Simulation summary

When the La-Rh-In compound La4RhIn (space group C2/c, No. 15) is calculated with GGA-PBEsol, the bulk modulus is 37 GPa. We ran PET-OMat-S (machine-learned potential) on the scandium tin sulfide Sc2SnS4 (space group P4/mmm, No. 123) and found that its bulk modulus is 72 GPa. We ran HSE06 on the cesium magnesium tin silicide Cs4Mg2SnSi (space group Amm2, No. 38) and found that its bulk modulus is 12 GPa. We ran GGA-PBEsol on InAl2NAs2 (space group P3m1, No. 156) and found that its bulk modulus is 82 GPa.